Simulation summary

Compound, Space group, Theory, Remark, Result
Ba2PbYbO6, P-1, HSE06, "HSE06 closes the semilocal gap, though in our runs on magnetic salts it nearly always widened so narrow a gap, so its electrons may have settled in another state", calculated Eg 0.00 eV
BiPd6Sb2, "P-62m, hexagonal", r2SCAN, -, Re(ε) at 633 nm -3.7; ε″(633 nm) 17
Ga4PtRh, "I4_1/amd, tetragonal", r2SCAN, -, calculated SOC-corrected band gap 0.00 eV
CuFrO, "Cmcm, orthorhombic", r²SCAN+rVV10, -, mean atomic volume 26.1 A^3/atom
Ni3Nb2B2, "Cmmm, orthorhombic", r2SCAN, -, bulk modulus B0 245 GPa
AlZnAg2, "Pmm2, orthorhombic", r2SCAN, -, ⟨V_Bader⟩(Ag) 19.1 Å3; ⟨V_Bader⟩(Zn) 14.6 Å3; ⟨V_Bader⟩(Al) 11.4 Å3
CuPdLaGe2, "P4/nmm, tetragonal", r2SCAN, -, Cu–Ge nearest-neighbor distance 2.50 Å; Pd–Ge nearest-neighbor distance 2.52 Å; La–Ge nearest-neighbor distance 3.27 Å
V2Li2Se3S, "P3m1, trigonal", HSE06, -, calculated Eg 1.23 eV
Hf2O, "Pnnm, orthorhombic", r2SCAN, -, imaginary part of the interband dielectric function at 0.5 eV 37; imaginary part of the interband dielectric function at 0.75 eV 29; imaginary part of the interband dielectric function at 1 eV 22; imaginary part of the interband dielectric function at 1.25 eV 18; imaginary part of the interband dielectric function at 1.5 eV 16; imaginary part of the interband dielectric function at 2 eV 14
KHBr3, "P2_1/c, monoclinic", HSE06, -, calculated minimum direct band gap 0.09 eV; calculated SOC-corrected band gap 0.06 eV; calculated minimum direct band gap with spin-orbit coupling 0.06 eV
TiCoI6, "C2/m, monoclinic", r²SCAN+U+rVV10, -, E_f -0.55 eV per atom
NaCl-type ThN, -, r2SCAN, -, imaginary part of the interband dielectric function at 0.5 eV 0.00; imaginary part of the interband dielectric function at 0.75 eV 0.00; imaginary part of the interband dielectric function at 1 eV 0.00; imaginary part of the interband dielectric function at 1.25 eV 0.63; imaginary part of the interband dielectric function at 1.5 eV 7.9; imaginary part of the interband dielectric function at 2 eV 4.0
Ni2AuZn4, I4/mmm, r2SCAN, elastically unstable, density 9.56 g/cc
YbAg, Pm-3m, r2SCAN, -, unscreened free-carrier plasma energy ħω_p 5.39 eV; position of the lowest plasmon resonance 11.53 eV; quasi-static Q_LSPR (−ε1/ε2) at 633 nm 0.58; solar absorptance of an opaque sample 31 %; daylight transmission at 10 nm thickness 39 %; absorptive part ε2 of the interband dielectric function averaged from 800 to 2500 nm 36
Nb3Hf, "Cmcm, orthorhombic", r2SCAN, -, R(450 nm) 49 %; R(550 nm) 51 %; R(633 nm) 64 %; R(650 nm) 66 %
RuSnMnO6, "P4_2nm, tetragonal", r²SCAN+U, -, energy above the hull (EAH) 46 meV per atom; density 6.38 g/cc; formation energy E_f calculated with spin–orbit coupling (SOC) -1.656 eV per atom
PaAg2Tl3Se6, "C2/m, monoclinic", r²SCAN+rVV10, -, calculated Eg 0.00 eV
Ni12CaP6, "R-3m, rhombohedral", r2SCAN, -, R(450 nm) 41 %; R(550 nm) 42 %; R(633 nm) 47 %; R(650 nm) 48 %
Ga2Pt8As, "P4/mmm, tetragonal", r2SCAN, -, elastic tensor component C11 301 GPa; elastic tensor component C12 197 GPa; elastic tensor component C13 182 GPa; elastic tensor component C33 298 GPa; elastic tensor component C44 86.8 GPa; elastic tensor component C66 100 GPa
GaIr3La4, "Pmm2, orthorhombic", r2SCAN, -, R(450 nm) 55 %; R(550 nm) 56 %; R(633 nm) 56 %; R(650 nm) 56 %
Ba2CaMgAl2F14, C2/c, r2SCAN, -, elastic tensor component C11 115 GPa; elastic tensor component C12 54.1 GPa; elastic tensor component C13 41.2 GPa; elastic tensor component C22 124 GPa; elastic tensor component C23 44.3 GPa; elastic tensor component C33 135 GPa
RbPbCuCl5, C2/c, r²SCAN+U+rVV10, -, Cu–Cl nearest-neighbor distance 2.26 Å; Pb–Cl nearest-neighbor distance 2.77 Å; Rb–Cl nearest-neighbor distance 3.16 Å
Ir2Rh6Mo, "C2/m, monoclinic", r2SCAN, -, mean atomic volume 14.0 A^3/atom
C11H9N3O2S, "P2_1, monoclinic", r²SCAN+rVV10, -, energy above the hull (EAH) 389 meV per atom; energy of cohesion 4.94 eV per atom; density 1.49 g/cc
Bi4Te3Se3, Cm, r²SCAN+rVV10, -, occupied Te 5p band center relative to the valence band maximum -2.26 eV; Se 4p orbital occupancy per atom 4.6; occupied Se 4p band center relative to the valence band maximum -2.56 eV
Ag2Pd6S, "Fm-3m, cubic", r2SCAN, -, imaginary part of the interband dielectric function at 0.5 eV 77; imaginary part of the interband dielectric function at 0.75 eV 86; imaginary part of the interband dielectric function at 1 eV 33; imaginary part of the interband dielectric function at 1.25 eV 23; imaginary part of the interband dielectric function at 1.5 eV 17; imaginary part of the interband dielectric function at 2 eV 12
Nb4C3, "R3m, rhombohedral", r2SCAN, -, imaginary part of the interband dielectric function at 0.5 eV 80; imaginary part of the interband dielectric function at 0.75 eV 51; imaginary part of the interband dielectric function at 1 eV 39; imaginary part of the interband dielectric function at 1.25 eV 36; imaginary part of the interband dielectric function at 1.5 eV 36; imaginary part of the interband dielectric function at 2 eV 23
Ba3BiZr2O9, P-3m1, r2SCAN, -, Pugh's ratio B/G 1.73; longitudinal wave speed cL 6.17 km s⁻¹; transverse sound velocity 3.53 km s⁻¹; mean acoustic wave velocity 3.92 km s⁻¹; Debye temperature TD 468 K; minimum lattice contribution to the thermal conductivity 1.2 W/(m·K)
ordered Sn0.5Ge0.5I2, "P2/m, monoclinic", r²SCAN+rVV10, -, Ge–I nearest-neighbor distance 3.02 Å; Sn–I nearest-neighbor distance 3.16 Å
Sr2AuAl, P21/m, r2SCAN, -, imaginary part of the interband dielectric function at 3 eV 5.1; imaginary part of the interband dielectric function at 5 eV 4.7
NiCa3Sr, "P-1, triclinic", r²SCAN+rVV10, -, magnetization 0.012 T; electron spin polarisation at εF 5 %
NaBa3Sm3Si6O20, Ama2, r2SCAN, -, Ba 5p orbital occupancy per atom 5.9; occupied Ba 5p band center relative to the valence band maximum -10.01 eV; Sm 5d orbital occupancy per atom 1.2; occupied Sm 5d band center relative to the valence band maximum -2.39 eV; Si 3p orbital occupancy per atom 0.9; occupied Si 3p band center relative to the valence band maximum -3.74 eV